Simulation summary

## AgSbS₂ (silver antimony sulfide) [Pnma, no. 62]
r2SCAN+rVV10 results
mean on-site interatomic force constant (IFC) for Ag: 46 N/m
mean on-site interatomic force constant (IFC) for Sb: 121 N/m
mean on-site interatomic force constant (IFC) for S: 106 N/m

## alpha-quartz SiO2 [P3221], F on O's site next to N on O's site
HSE06 hybrid DFT results
remark: F_O–N_O(0) is lower with its parts further apart
defect magnetic moment μ in the q = 0 state: 0 Bohr magnetons

## Rb2Au2ThSe4 [C2/m]
r2SCAN+rVV10 results
absolute value of the nuclear quadrupole coupling constant of gold: 256 MHz
Au NQR frequency ν_NQR (highest line): 128 MHz

## Al₂Rh₄MgSc [P4/mmm, no. 123]
r2SCAN meta-GGA results
lowest plasmon energy ħω_pl: 17.22 eV
hyperbolic bandwidth: 0.00 eV